Simulation summary

Sr4Pd6Cu2SnSb7 in No. 8, middle pair by hybrid DFT (HSE06) → density of states within about 0.4 eV of the Fermi level 0.340 states/eV per atom
(11-20) CoPtNi3 surface in No. 160, 7.7 Å film by HSEsol → net magnetic moment 1.00 μB/atom
MnRu2Sn in Fm-3m, (110) surface, 4.3 Å film by DFT (PBEsol) (remark: not the ground state; doubtful) → spin polarisation near the Fermi level 36.41 %
RuRh8, (100) film, about 8 Å thick ({110} on the underlying cubic axes), with Co for the outermost Rh by HSEsol → net magnetic moment 1.08 μB/atom
Sc3FeRu2Si3 in No. 38 by DFT (LDA) → net magnetic moment 0.03 μB/atom
YPd3Au4 in No. 71 by r²SCAN+SOC → volume 17.3 Å³/atom
(100) CaZnGa3 surface in No. 107, 8.3 Å film by DFT (PBEsol) → density of states within about 0.2 eV of the Fermi level 0.467 states/eV per atom
In2Al3P2As3 in Imm2 by SevenNet-0 (machine-learned potential) → formation energy -0.41 eV/atom
SnZr2MoS8 in No. 12 by v2-sregTM → density of states within about 0.4 eV of the Fermi level 0.392 states/eV per atom
(010) Hg2Zn3S2Te3 surface in No. 44, 4.2 Å film by PET-OMat-S+D3(BJ) (machine-learned potential) → surface energy 0.33 J/m2
(11-20) hexagonal lanthanum oxysulphide surface in No. 164, 6.0 Å film by DFT (r2SCAN) → mean distance to the nearest neighbour 2.436 Å, distance between the film's outermost nuclei 4.188 Å, shortest distance between two atoms 2.264 Å
perovskite rubidium copper trifluoride in No. 140 by SevenNet-l3i5 (machine-learned potential) → lowest optical phonon at the zone centre (negative if imaginary) 77.74 cm⁻¹
W2GeSi3 in No. 71 by SevenNet-l3i5 (machine-learned potential) → shear modulus (Hill average) 95.48 GPa, Young's modulus (Hill average) 250.3 GPa, Poisson's ratio (Hill average) 0.311, longitudinal speed of sound in a polycrystal 5.816 km/s, transverse speed of sound in a polycrystal 3.049 km/s, elastic Debye temperature 419.9 K
(110) LaYAgCu surface in No. 216, 12.7 Å film by LDA (VWN) (remark: doubtful: it includes the strain energy of another functional's geometry) → surface energy 1.03 J/m2
(100) WRuNi2 surface in No. 119, 7.4 Å film by PET-OMat-S (machine-learned potential) → surface energy 2.77 J/m2
Ni7Ge in No. 187 by DFT (PBEsol) → formation energy -0.13 eV/atom